Calculated properties

Si2H6* → 2 SiH3* on mixed Co/Si-terminated CoSi(100) with 3.4 CH2CHCH2/nm² preadsorbed, 1.17 nm² of surface per periodic cell by r2SCAN+rVV10//rev-vdW-DF2 (remark: the same calculation in rev-vdW-DF2 missed its lab check on clean surfaces' barriers; the layer rearranges into a higher form than its reference, and a lower one may exist; only an estimate, as no saddle converged; the slab's lower magnetic state isn't used) => transition-state energy relative to the separately adsorbed products 1.21 eV, transition-state energy referenced to the vapor-phase reactant -1.10 eV, coverage-induced shift of the transition-state energy from its clean-surface value, both relative to the gas phase 0.96 eV
reaction Ir(cyclo[CCH2CH2CHCHCH2CH2CH])(MeCp)* → Ir(MeCp)* + cyclo[CCH2CH2CHCHCH2CH2CH]* on Ir(111) precovered with 3.7 N per nm², 1.61 nm² of surface per periodic cell by RPBE//rev-vdW-DF2 (remark: DFT didn't follow the whole path) => transition-state energy relative to the separately adsorbed products 2.63 eV